First-principles data

| Crystal | Space group | System | Functional | Remark | Surface energy [J/m2] | expt. |
|---|---|---|---|---|---|---|
| β′-MgAg | - | (110) face, 9.3 Å thick film | PBE | doubtful: it includes the strain energy of another functional's geometry | 0.83 | - |
| NiZnSn2 | P-3m1 | (10-10) surface, 11.0 Å film | PET-OMat-S (machine-learned potential) | - | 0.73 | - |
| orthorhombic Ta$_2$O$_5$ (tantalum pentoxide) | No. 59 | (010) face, 6.6 Å thick film | PET-MAD-S 1.6 (machine-learned potential) | - | 0.81 | - |
| In | I-43d | (001) surface, 7.3 Å film | r²SCAN | - | 0.44 | In (I4/mmm): mean surface energy 0.6 J/m² |
| orthorhombic ordered Ta$_{0.5}$Nb$_{0.5}$As$_{0.5}$P$_{0.5}$ | No. 44 | (010) face, 10.2 Å thick film | PBEsol | - | 2.79 | - |
| monoclinic FeAs$_4$ | No. 15 | (001) face, 8.9 Å thick film | SevenNet-0 (machine-learned potential) | - | 0.72 | - |
| trigonal Sn$_2$CGe | No. 156 | (11$\bar{2}$0) face, 7.9 Å thick film | PBE | - | 0.35 | - |
| TiTaGe2Si2 | C2 | (100) surface, 8.5 Å film | r²SCAN | - | 1.73 | - |